DFT results

| Crystal | Space group | Method | Remark | Energy relative to the P312 order [meV/atom] |
|---|---|---|---|---|
| TlMgSbBr6 | P-31c | HSE06 hybrid DFT | - | -0.056 |
| RbCoGaF6 | P-31m | WC | doubtful: it includes the strain energy of another functional's geometry | 86.98 |
| PtZrSnSe6 | P-31m | HSE06 hybrid DFT | doubtful: it includes the strain energy of another functional's geometry | -48.15 |
| SnTaVS6 | P-31c | TM | doubtful: it includes the strain energy of another functional's geometry | -1.675 |
| CdTiTeO6 | P-31c | TM | doubtful: it includes the strain energy of another functional's geometry | -0.719 |
| SrCuO6I | P-31c | DFT-LDA | doubtful: it includes the strain energy of another functional's geometry | -0.101 |
| ZrTiWTe6 | P-31c | PET-MAD-S 1.6 (machine-learned potential) | doubtful: it includes the strain energy of another functional's geometry | -1.463 |
| CsLiHgF6 | P-31m | GGA-PBEsol | doubtful: two programs disagree under PBEsol | 116.2 |
| HfSnPtS6 | P-31m | HSE06 hybrid DFT | doubtful: it includes the strain energy of another functional's geometry | -45.18 |
| CdGeTeO6 | P-31m | PBEsol+D3(BJ) | doubtful: it includes the strain energy of another functional's geometry | 204.7 |
| CsCaBiBr6 | P-31m | r2SCAN meta-GGA | - | 67.22 |
| YZrSbO6 | P-31m | rSCAN | doubtful: it includes the strain energy of another functional's geometry | 18.14 |
| CuPdAu7 | P-31m | WC | doubtful: it includes the strain energy of another functional's geometry | 7.189 |
| LaPtSbO6 | P-31m | HSE06 hybrid DFT | - | 53.53 |
| SrRuFeO6 | P-31m | revTPSS | not the ground state; doubtful: it includes the strain energy of another functional's geometry | -2.509 |
| HfZrMoS6 | P-31c | PET-OMat-S (machine-learned potential) | doubtful: it includes the strain energy of another functional's geometry | -3.487 |
| LaIrSbO6 | P-31c | MS1 | doubtful: it includes the strain energy of another functional's geometry | 0.169 |
| CsMnVF6 | P-31m | DFT-LDA | doubtful: it includes the strain energy of another functional's geometry | 36.92 |
| CsSnBiBr6 | P-31c | DFT-LDA | doubtful: it includes the strain energy of another functional's geometry | -0.054 |
| CsGeBiI6 | P-31c | HSE06 hybrid DFT | - | -0.009 |
| MnPdPtO6 | P-31m | HSE06 hybrid DFT | not the ground state; doubtful: it includes the strain energy of another functional's geometry | 6.258 |
| SnTiPtSe6 | P-31m | rSCAN | doubtful: it includes the strain energy of another functional's geometry | -41.27 |
| HfPtVS6 | P-31m | PET-OMat-S (machine-learned potential) | doubtful: it includes the strain energy of another functional's geometry | -25.31 |